Simulation summary

Crystal, Symmetry, Theory, V/N [Å3/atom]
PbMg2SeTe2, Imm2, BLYP+D3, 35.4
Ba2ZrSnO6, P4/mmm, MACE-MPA-0 (machine-learned potential), 15.0